crystal  space group  system  experimental value  method  remark  total magnetic moment per atom [Bohr magnetons per atom]
Sr2SnRuO6  I4/m  -  -  r2SCAN  -  0.20
WReSe3Te  P3m1  -  -  vdW-DF  -  0.03
CrPS4  C2/m  biaxial ε_∥ = -0.75%, (001) plane  -  rev-vdW-DF2  -  0.50
intermetallic VGa3  Pm-3n  at 20 gigapascals  -  rSCAN  not the ground state  0.60
SrFeCO2  P4/mmm  -  -  r2SCAN  -  0.36
copper manganese vanadium sulfide CuMnV2S7  C2  -  -  vdW-DF-C09  -  0.35
strontium manganese iron oxide Sr2MnFeO6  Fm-3m  at 5 gigapascals  -  PBEsol  -  0.68
MnSe2O6  P21/c  +3% strain applied along the [001] axis  -  PBEsol  -  0.33
FeGa2P3O12  C2  -  -  PBE+U  -  0.28
intermetallic Co3Pd  P-6m2  -  -  PBE  -  1.37
intermetallic Co3Au3Sn2  R3m  -  -  optB88-vdW  -  0.45
V2O2ClBr  -  2D slab  -  PBEsol  -  0.67
MnB2O4F  P32  -  -  r2SCAN  -  0.50
bismuth manganese oxide BiMnO3  C2/m  -  BiMnO3 (perovskite): saturation moment per atom = 0.72 μB  rev-vdW-DF2  -  0.00
rock-salt NiO  -  biaxial ε_∥ = +2.4%, (001) plane  -  PBE+U  not the ground state; doubtful  1.00
tantalum cobalt boride TaCoB  Pmmn  -  -  PBE  -  0.00